DFT results

According to r2SCAN+rVV10, the hexagonal Pd2Ge(10-10)/tetragonal Co2B(110) interface has a work of separation of 3.76 J m-2, a d_min (film–substrate) of 2.38 Å and a work function difference (film minus the substrate) of -0.137 eV.
At the r2SCAN+rVV10 level, the rhombohedral KLaO2(10-14)/cubic CaS(100) interface shows a work of separation of 0.462 J m-2, a d_min (film–substrate) of 2.27 Å and an interfacial dipole energy of -0.943 eV.
At the r2SCAN+rVV10 level, the face-centered cubic Au(111)/chalcopyrite AgGaTe2(101) interface (remark: this method failed a lab check: work of separation) shows a work of separation of 0.988 J m-2.
At the r2SCAN+rVV10 level, the MgCu2-type ScNi2(110)/rhombohedral NiS(02-21) interface shows a work of separation of 3.21 J m-2, a d_min (film–substrate) of 2.13 Å and a work function difference (film minus the substrate) of -1.32 eV.
According to r2SCAN+rVV10, the cubic NbC(100)/tetragonal FePd(001) interface has a work of separation of 3.47 J m-2, a d_min (film–substrate) of 2.05 Å and a work function difference (film minus the substrate) of -0.668 eV.
At the r2SCAN+rVV10 level, the trigonal BaMg2Bi2(0001)/tetragonal Ba2SnO4(001) interface shows a work of separation of 0.991 J m-2, a d_min (film–substrate) of 1.96 Å and an interfacial dipole energy of 2.54 eV.
At the r2SCAN+rVV10 level, the body-centered cubic Li(110)/hexagonal YSi2(10-10) interface shows a work of separation of 1.96 J m-2, a d_min (film–substrate) of 2.51 Å and a work function difference (film minus the substrate) of -1.34 eV.
According to r2SCAN+rVV10, the rhombohedral Ge4As2Te7(0001)/orthorhombic FeSe2(001) interface, coincidence cell 2 has a work of separation of 0.633 J m-2, a d_min (film–substrate) of 2.55 Å and an interfacial dipole energy of -0.456 eV.
According to r2SCAN+rVV10, the face-centered cubic Al(100)/cubic ZrN(100) interface has a work of separation of 1.66 J m-2, a d_min (film–substrate) of 2.12 Å and a work function difference (film minus the substrate) of 2.34 eV.
At the r2SCAN+rVV10 level, the tetragonal W2B(211)/face-centered cubic Au(100) interface shows a work of separation of 3.26 J m-2, a d_min (film–substrate) of 2.15 Å and a work function difference (film minus the substrate) of -0.306 eV.
At the r2SCAN+rVV10 level, the tetragonal MnF2(101)/tetragonal ZnF2(101) interface, coincidence cell 3 shows a work of separation of 1.52 J m-2, a d_min (film–substrate) of 2.04 Å and an interfacial dipole energy of -0.0744 eV.
According to r2SCAN+rVV10, the body-centered cubic Li(110)/orthorhombic Ru4Si3(001) interface has a work of separation of 2.53 J m-2, a d_min (film–substrate) of 2.45 Å and a work function difference (film minus the substrate) of -1.24 eV.
At the r2SCAN+rVV10 level, the orthorhombic CaAg(010)/monoclinic MgV2O6(001) interface (remark: this method failed a lab check: work of separation) shows a work of separation of 1.92 J m-2.
At the r2SCAN+rVV10 level, the ReO3-type ScF3(100)/orthorhombic FeP2(101) interface shows a work of separation of 0.643 J m-2, a d_min (film–substrate) of 1.99 Å and an interfacial dipole energy of 0.273 eV.
According to r2SCAN+rVV10, the orthorhombic LaRhO3(100)/orthorhombic LaGaO3(100) interface has a work of separation of 3.34 J m-2, a d_min (film–substrate) of 2.00 Å and an interfacial dipole energy of -0.478 eV.
At the r2SCAN+rVV10 level, P4/nmm ThOS(001) on I-42d CuInSe2(110) shows a work of separation of 0.656 J m-2, a d_min (film–substrate) of 2.27 Å and an interfacial dipole energy of -0.0911 eV.